Task: estimate the r2SCAN+D3(BJ) result for a sheet of C3NH5I (on the lattice of C3NH5Br).
Answer: electron effective mass 4.69 electron masses